reaction N2* → 2 N* on Si-terminated C49-TiSi2(021) (axes a < c < b) by harmonic transition-state theory on rev-vdW-DF2 (remark: this method missed its lab check on barriers) => log10 of the forward rate coefficient in s⁻¹ at 200 °C 12.1, log10 of the forward rate coefficient in s⁻¹ at 300 °C 12.3, log10 of the forward rate coefficient in s⁻¹ at 400 °C 12.4, log10 of the reverse rate coefficient in s⁻¹ per surface site at 300 °C, for unit coverages of the reacting species -8.6, log10 of the reaction probability per gas-surface collision at 300 °C -1.4
F-transfer step from adsorbed BHF to the Mo(111) surface, BHF* → BH* + F* by harmonic transition-state theory on r²SCAN+rVV10//rev-vdW-DF2 (remark: the same calculation in rev-vdW-DF2 missed its lab check on barriers) => log10 of the forward rate coefficient in s⁻¹ at 200 °C 9.0, log10 of the forward rate coefficient in s⁻¹ at 300 °C 9.7, log10 of the forward rate coefficient in s⁻¹ at 400 °C 10.2, log10 of the reverse rate coefficient in s⁻¹ per surface site at 300 °C, for unit coverages of the reacting species 5.6
reaction of adsorbed MoCl with adsorbed H to give adsorbed Mo and adsorbed HCl on the Si-terminated (112) surface of tetragonal MoSi2 by harmonic transition-state theory on r²SCAN+rVV10//rev-vdW-DF2 (remark: the same calculation in rev-vdW-DF2 missed its lab check on barriers; no saddle was found on the path) => log10(k_f/s⁻¹) at 200 °C, per site at unit coverages -13.3, log10(k_f/s⁻¹) at 300 °C, per site at unit coverages -8.4, log10(k_f/s⁻¹) at 400 °C, per site at unit coverages -5.0, log10 of the reverse rate coefficient in s⁻¹ per surface site at 300 °C, for unit coverages of the reacting species 13.0
formation of Mo(NH2)* and HCl* from Mo(HCl)(NH2)* on the Mo/N-terminated (001) facet of β-phase Mo2N by harmonic transition-state theory on rev-vdW-DF2 (remark: this method missed its lab check on barriers; only an estimate, as no saddle converged; further bonds break past the saddle) => log10 of the forward rate coefficient in s⁻¹ at 200 °C 9.2, log10 of the forward rate coefficient in s⁻¹ at 300 °C 9.9, log10 of the forward rate coefficient in s⁻¹ at 400 °C 10.4, log10 of the reverse rate coefficient in s⁻¹ per surface site at 300 °C, for unit coverages of the reacting species 10.2
H-transfer step from adsorbed RuO(OH) to the Ru(10-11) surface, RuO(OH)* → RuO2* + H* by harmonic transition-state theory on r²SCAN+rVV10//rev-vdW-DF2 (remark: the same calculation in rev-vdW-DF2 missed its lab check on barriers) => log10 of the forward rate coefficient in s⁻¹ at 200 °C 4.5, log10 of the forward rate coefficient in s⁻¹ at 300 °C 6.0, log10 of the forward rate coefficient in s⁻¹ at 400 °C 7.1, log10 of the reverse rate coefficient in s⁻¹ per surface site at 300 °C, for unit coverages of the reacting species 1.6
SiF2I2(ads) → SiFI2(ads) + F(ads) on Si-terminated NiSi2(111) by harmonic transition-state theory on rev-vdW-DF2 (remark: this method missed its lab check on barriers; only an estimate, as no saddle converged) => log10 of the forward rate coefficient in s⁻¹ at 200 °C 8.3, log10 of the forward rate coefficient in s⁻¹ at 300 °C 9.1, log10 of the forward rate coefficient in s⁻¹ at 400 °C 9.6, log10 of the reverse rate coefficient in s⁻¹ per surface site at 300 °C, for unit coverages of the reacting species 1.2, log10 of the reaction probability per gas-surface collision at 300 °C -4.1
the reaction Cu(CH3C(O)CHC(CH2)O)* → Cu* + CH3C(O)CHC(CH2)O* on Al-terminated θ-CuAl2(001) by harmonic transition-state theory on RPBE//rev-vdW-DF2 => log10 of the forward rate coefficient in s⁻¹ at 200 °C 10.8, log10 of the forward rate coefficient in s⁻¹ at 300 °C 11.1, log10 of the forward rate coefficient in s⁻¹ at 400 °C 11.3
the reaction N2* → 2 N* on Ir(111) precovered with 13.6 F per nm², 1.03 nm² cell by harmonic transition-state theory on RPBE//rev-vdW-DF2 (remark: the barrier may be too high, as the path starts above the reactants' lowest state) => log10 of the forward rate coefficient in s⁻¹ at 200 °C -28.8, log10 of the forward rate coefficient in s⁻¹ at 300 °C -21.6, log10 of the forward rate coefficient in s⁻¹ at 400 °C -16.5, log10 of the reverse rate coefficient in s⁻¹ per surface site at 300 °C, for unit coverages of the reacting species 6.3, log10 γ (reaction probability per gas-phase collision with the surface, no blocking by the layer, 300 °C) -35.5
the reaction CH3O* → CH3* + O* on Ni/Si-terminated NiSi(010) (axes b < a < c) by harmonic transition-state theory on rev-vdW-DF2 (remark: this method missed its lab check on barriers) => log10 of the forward rate coefficient in s⁻¹ at 200 °C 0.1, log10 of the forward rate coefficient in s⁻¹ at 300 °C 2.5, log10 of the forward rate coefficient in s⁻¹ at 400 °C 4.2, log10 of the reverse rate coefficient in s⁻¹ per surface site at 300 °C, for unit coverages of the reacting species -8.3
CH3CH(CH3)CH3(ads) → CH3CH(CH2)CH3(ads) + H(ads) on Al-terminated Al3Ta(110) by harmonic transition-state theory on optB88-vdW//rev-vdW-DF2 (remark: the same calculation in rev-vdW-DF2 missed its lab check on barriers) => log10 of the forward rate coefficient in s⁻¹ at 200 °C -4.4, log10 of the forward rate coefficient in s⁻¹ at 300 °C -1.5, log10 of the forward rate coefficient in s⁻¹ at 400 °C 0.5, log10 of the reverse rate coefficient in s⁻¹ per surface site at 300 °C, for unit coverages of the reacting species 3.1, log10 of the reaction probability per gas-surface collision at 300 °C -13.2
surface reaction CH3CH2CH2_ads → CH3CHCH2_ads + H_ads on RhAl(110), Al/Rh termination by harmonic transition-state theory on rev-vdW-DF2 (remark: this method missed its lab check on barriers) => log10 of the forward rate coefficient in s⁻¹ at 200 °C 8.3, log10 of the forward rate coefficient in s⁻¹ at 300 °C 9.1, log10 of the forward rate coefficient in s⁻¹ at 400 °C 9.6, log10 of the reverse rate coefficient in s⁻¹ per surface site at 300 °C, for unit coverages of the reacting species 4.4
H-transfer step from adsorbed BHCl2 to the Rh(211) surface, BHCl2* → BCl2* + H* by harmonic transition-state theory on rev-vdW-DF2 (remark: this method missed its lab check on barriers) => log10 of the forward rate coefficient in s⁻¹ at 200 °C 12.3, log10 of the forward rate coefficient in s⁻¹ at 300 °C 12.6, log10 of the forward rate coefficient in s⁻¹ at 400 °C 12.7, log10 of the reverse rate coefficient in s⁻¹ per surface site at 300 °C, for unit coverages of the reacting species 9.5, log10 of the reaction probability per gas-surface collision at 300 °C 0.0